First-principles data

gallium mononitride (GaN) (P6₃mc, hexagonal), wurtzite-type, uniaxial deformation normal to (101̄0) without Poisson relaxation | RPBE | true stress at 16.5% elongation: 28.5 GPa | true stress at 18% elongation: 26.1 GPa
tungsten silicide (WSi₂) (I4/mmm, tetragonal), C11b-type, stress-relaxed [001] tensile test, constant hydrostatic P = 8 GPa, stress and strain referenced to the unstretched crystal at P | PBEsol (remark: past the first instability in r2SCAN) | true stress at 10% elongation: 36.5 GPa | true stress at 12.5% elongation: 40.0 GPa | true stress at 15% elongation: 41.9 GPa | true stress at 17.5% elongation: 42.9 GPa | true stress at 20% elongation: 42.9 GPa | true stress at 22.5% elongation: 42.2 GPa
iridium (Ir) (Fm3̄m, cubic), under uniaxial strain perpendicular to (111), in-plane lattice parameters fixed | RPBE (remark: past the first instability in r2SCAN) | true stress at 9% elongation: 38.6 GPa | true stress at 12% elongation: 44.1 GPa | true stress at 15% elongation: 46.4 GPa | true stress at 18% elongation: 46.8 GPa | true stress at 21% elongation: 45.9 GPa | true stress at 24% elongation: 44.3 GPa
aluminium (Al) (Fm3̄m, cubic), [100] tensile deformation with full transverse and shear relaxation | r²SCAN (remark: past the first instability in r2SCAN) | true stress at 20% elongation: 13.2 GPa | true stress at 22.5% elongation: 14.1 GPa | true stress at 25% elongation: 14.7 GPa | true stress at 27.5% elongation: 15.1 GPa | true stress at 30% elongation: 15.3 GPa | true stress at 32.5% elongation: 15.3 GPa
nickel monoaluminide (NiAl) (Pm3̄m, cubic), [110] tensile deformation with full transverse and shear relaxation | RPBE (remark: past the first instability in r2SCAN) | true stress at 25% elongation: 21.3 GPa
aluminium nitride (AlN) (P6₃mc, hexagonal), wurtzite-type, uniaxial deformation normal to (112̄0) without Poisson relaxation | PBEsol | true stress at 1.2% elongation: 4.43 GPa | true stress at 3% elongation: 10.6 GPa | true stress at 6% elongation: 19.8 GPa | true stress at 9% elongation: 27.6 GPa | true stress at 12% elongation: 34.1 GPa | true stress at 15% elongation: 39.3 GPa
MoSi2 (I4/mmm), C11b structure, in tension along [100], other stresses relaxed | PBEsol (remark: past the first instability in r2SCAN) | true stress at 15% elongation: 36.6 GPa | true stress at 16.2% elongation: 35.9 GPa | true stress at 17.5% elongation: 33.7 GPa
carborundum (SiC) (F4̄3m, cubic), [110] tensile deformation with full transverse and shear relaxation | PBEsol | true stress at 15% elongation: 44.4 GPa | true stress at 17.5% elongation: 47.6 GPa | true stress at 20% elongation: 49.7 GPa | true stress at 22.5% elongation: 51.1 GPa | true stress at 25% elongation: 52.1 GPa | true stress at 27.5% elongation: 52.8 GPa
ruthenium monoaluminide (RuAl) (Pm3̄m, cubic), under uniaxial strain perpendicular to (111), in-plane lattice parameters fixed | RPBE | true stress at 1.2% elongation: 4.01 GPa | true stress at 3% elongation: 9.21 GPa | true stress at 6% elongation: 16.0 GPa | true stress at 9% elongation: 20.9 GPa | true stress at 12% elongation: 24.3 GPa | true stress at 15% elongation: 26.4 GPa
elemental silicon (Si) (Fd3̄m, cubic), ordered C-for-Si substitution (1 per 32 Si sites), I4̄3m Si₃₁C cell, zero net charge, [111] tensile loading, transverse and shear stresses relaxed | r²SCAN (remark: past the peak, where the crystal may have given way) | true stress at 13.1% elongation: 16.8 GPa
carbon (C) (Fd3̄m, cubic), uniaxial tension along [100] superimposed on a constant hydrostatic pressure of 8 GPa, other stress components relaxed, stress and strain relative to the hydrostatic state | RPBE | true stress at 1% elongation: 10.3 GPa | true stress at 2.5% elongation: 25.5 GPa | true stress at 5% elongation: 49.9 GPa | true stress at 7.5% elongation: 73.0 GPa | true stress at 10% elongation: 94.6 GPa | true stress at 12.5% elongation: 114.6 GPa
lithium metatantalate (LiTaO₃) (R3c, rhombohedral), LiNbO₃-type crystal, [0001] tensile test, cell otherwise free to relax | PBEsol (remark: past the first instability in r2SCAN) | true stress at 15% elongation: 28.0 GPa | true stress at 17.5% elongation: 29.9 GPa | true stress at 20% elongation: 30.6 GPa | true stress at 22.5% elongation: 30.5 GPa | true stress at 25% elongation: 29.9 GPa
gold dialuminide (AuAl₂) (Fm3̄m, cubic), CaF2-type, under uniaxial tensile stress along [110] | PBEsol | true stress at 15% elongation: 14.6 GPa | true stress at 17.5% elongation: 15.0 GPa | true stress at 20% elongation: 15.1 GPa | true stress at 22.5% elongation: 15.2 GPa | true stress at 25% elongation: 15.0 GPa
cobalt disilicide (CoSi₂) (Fm3̄m, cubic), C1 (fluorite) structure, hydrostatic pressure held at 8 GPa, pulled along [100] with the remaining stresses relaxed to that hydrostatic state, stress and strain zeroed after pressurization | r²SCAN (remark: run without spin, though a magnetic state lies lower at the highest stress; past the first instability in r2SCAN) | true stress at 45% elongation: 47.3 GPa | true stress at 47.5% elongation: 48.4 GPa | true stress at 50% elongation: 49.4 GPa | true stress at 52.5% elongation: 50.2 GPa | true stress at 55% elongation: 50.7 GPa | true stress at 57.5% elongation: 51.1 GPa
GaAs (F-43m), in uniaxial strain normal to (111), lateral lattice held | RPBE (remark: past the first instability in r2SCAN) | true stress at 15% elongation: 9.37 GPa | true stress at 15.8% elongation: 9.16 GPa | true stress at 16.5% elongation: 8.94 GPa | true stress at 18% elongation: 8.36 GPa
gallium monophosphide (GaP) (F4̄3m, cubic), [110] tensile deformation with full transverse and shear relaxation | RPBE | true stress at 30% elongation: 14.2 GPa | true stress at 32.5% elongation: 14.0 GPa
elemental ruthenium (Ru) (P6₃/mmc, hexagonal), relaxed [21̄1̄0] tensile loading at a fixed hydrostatic pressure of −2 GPa, stress and strain measured from equilibrium at that pressure | RPBE | true stress at 13.8% elongation: 26.2 GPa | true stress at 15% elongation: 24.8 GPa
tantalum(III) nitride (TaN) (P6̄m2, hexagonal), WC prototype, tensile loading in the [0001] direction at a fixed negative pressure of magnitude 2 GPa, other stresses relaxed, stress and strain referenced to the hydrostatic state | r²SCAN | true stress at 15% elongation: 86.0 GPa
indium monophosphide (InP) (F4̄3m, cubic), relaxed [100] tensile loading at a fixed hydrostatic pressure of −2 GPa, stress and strain measured from equilibrium at that pressure | PBEsol | true stress at 1% elongation: 0.58 GPa | true stress at 2.5% elongation: 1.49 GPa | true stress at 5% elongation: 3.09 GPa | true stress at 7.5% elongation: 4.77 GPa | true stress at 10% elongation: 6.49 GPa | true stress at 12.5% elongation: 8.22 GPa
aluminium arsenide (AlAs) (F4̄3m, cubic), [110] tensile deformation with full transverse and shear relaxation | RPBE | true stress at 30% elongation: 12.9 GPa
elemental tantalum (Ta) (Im3̄m, cubic), [110] tensile deformation with full transverse and shear relaxation | RPBE | true stress at 1% elongation: 1.68 GPa | true stress at 2.5% elongation: 4.32 GPa | true stress at 5% elongation: 8.06 GPa | true stress at 7.5% elongation: 10.5 GPa
silicon(IV) oxide (SiO₂) (P3₁21, trigonal), alpha-quartz form, loaded perpendicular to (0001), transverse cell dimensions held constant | RPBE | true stress at 1.2% elongation: 1.07 GPa | true stress at 3% elongation: 3.18 GPa | true stress at 3.8% elongation: 4.61 GPa | true stress at 4.5% elongation: 6.04 GPa | true stress at 6% elongation: 8.83 GPa | true stress at 9% elongation: 14.3 GPa
wolfram (W) (Im3̄m, cubic), uniaxial tension along [111] superimposed on a constant hydrostatic pressure of 4 GPa, other stress components relaxed, stress and strain relative to the hydrostatic state | PBEsol | true stress at 15% elongation: 35.0 GPa | true stress at 17.5% elongation: 38.6 GPa | true stress at 20% elongation: 41.3 GPa | true stress at 22.5% elongation: 43.2 GPa | true stress at 25% elongation: 43.5 GPa | true stress at 27.5% elongation: 42.3 GPa
MgO (Fm-3m), in tension along [110], other stresses relaxed | r²SCAN (remark: past the first instability in r2SCAN) | true stress at 32.5% elongation: 34.4 GPa
titanium(III) nitride (TiN) (Fm3̄m, cubic), uniaxial tension along [100] superimposed on a constant hydrostatic pressure of 4 GPa, other stress components relaxed, stress and strain relative to the hydrostatic state | RPBE | true stress at 1% elongation: 5.15 GPa | true stress at 2.5% elongation: 11.7 GPa | true stress at 5% elongation: 20.2 GPa | true stress at 7.5% elongation: 26.2 GPa
germanium (Ge) (Fd3̄m, cubic), ordered Pb-for-Ge substitution (1 per 16 Ge sites), F4̄3m Ge₁₅Pb cell, zero net charge, [111] tensile loading, transverse and shear stresses relaxed | r²SCAN | true stress at 15% elongation: 12.2 GPa | true stress at 16.5% elongation: 12.3 GPa | true stress at 17.5% elongation: 12.2 GPa | true stress at 18.8% elongation: 12.0 GPa | true stress at 20% elongation: 11.4 GPa
RuSi (Pm-3m), in tension along [110], other stresses relaxed | PBEsol (remark: past the first instability in r2SCAN) | true stress at 22.5% elongation: 34.4 GPa | true stress at 25% elongation: 34.6 GPa | true stress at 27.5% elongation: 34.4 GPa | true stress at 30% elongation: 33.9 GPa | true stress at 32.5% elongation: 33.2 GPa
copper (Cu) (Fm3̄m, cubic), relaxed [100] tensile loading at a fixed hydrostatic pressure of −2 GPa, stress and strain measured from equilibrium at that pressure | RPBE (remark: past the first instability in r2SCAN) | true stress at 12.5% elongation: 10.1 GPa | true stress at 15% elongation: 12.0 GPa | true stress at 17.5% elongation: 13.8 GPa | true stress at 20% elongation: 15.4 GPa | true stress at 22.5% elongation: 16.7 GPa | true stress at 25% elongation: 17.8 GPa
molybdenum (Mo) (Im3̄m, cubic), uniaxial tension along [100] superimposed on a constant hydrostatic pressure of 4 GPa, other stress components relaxed, stress and strain relative to the hydrostatic state | RPBE | true stress at 1% elongation: 3.75 GPa | true stress at 2.5% elongation: 9.03 GPa | true stress at 5% elongation: 16.6 GPa | true stress at 7.5% elongation: 22.6 GPa | true stress at 10% elongation: 26.8 GPa | true stress at 11.2% elongation: 28.0 GPa